When SnSSe (S-Sn-Se from the top) on GaSe in the AbbA BaC stacking (sites lettered from the bottom, anions in capitals, strained to a common lattice) is calculated with HSE06-D3(BJ) on r2SCAN+rVV10 geometries (remark: not checked against measurements), the electrostatic potential of the top vacuum region relative to the bottom one is -355.0 mV.